Simulation summary

We ran rVV10 on a free-standing 2D crystal of ordered W0.5Mo0.5SSe [No. 12] (2-layer-thick film) and found that its EA is 4.63 eV.